Computed values

| Compound | Symmetry | System | Theory | Remark | Result |
|---|---|---|---|---|---|
| (110) NiF2 | - | reaction Ni* + 2 F* + 2 CH3OH(g) → Ni vacancy + Ni(OCH3)2(g) + 2 HF(g) at a top Ni atom (originally bonded to 5 F), 1.20 nm² cell | ωB97M-V//r2SCAN+rVV10 | r2SCAN+rVV10 missed its lab check on which materials etch | total reaction energy per atom removed 6.12 eV |
| amorphous Ga-Zn mixed oxide with a molar Ga-to-Zn ratio of 5:1 | - | Ga atom (bonded to 4 O at 1.78 to 1.89 Å), defect-free, quenched sample 6 | DFT-r2SCAN | such values missed their lab check; a learned potential made the glass | NQCC C_Q for Ga-71 -16.8 MHz; asymmetry η_Q of the quadrupole coupling tensor 0.43 |
| decomposition step of surface-bound cyclic CH2CH2CH2CHCH to cyclic CH2CH2CHCHCH plus adsorbed H on Al/Ru-terminated RuAl(110) | - | - | harmonic transition-state theory on r2SCAN+rVV10//rev-vdW-DF2 | the same calculation in rev-vdW-DF2 missed its lab check on barriers; the slab's lower magnetic state isn't used | log10 of the forward rate coefficient in s⁻¹ at 200 °C 11.2; log10 of the forward rate coefficient in s⁻¹ at 300 °C 11.5; log10 of the forward rate coefficient in s⁻¹ at 400 °C 11.8; base-10 logarithm of the per-site reverse rate constant in s⁻¹ at 300 °C and unit coverages 6.9; log10 of the probability of reaction per surface impingement from the gas at 300 °C 0.0 |
| ScAl | Pm-3m | Cl at a vacancy of Al near Al on Sc's site | RPBE + defect scattering theory | not checked against measurements; may not be converged with the cell's size; may depend on the cell's size | dρ_0/dc (c → 0) 53.5 μΩ cm per at.% |